Compound, System, Theory, Remark, "Sb Bader charge, transition-state configuration of migration [e]", Saddle-point net spin moment for migration [Bohr magnetons], Nearest-neighbor distance of Sb at the transition state of migration [angstrom], E_strain of the glass (transition state of migration) [eV]
additional antimony atom in the amorphous La2O3 matrix, "defect charge +3, ensemble average over cells", r2SCAN, a learned potential made the glass; a saddle is unconfirmed, 1.76, 0.0, 1.93, 10.05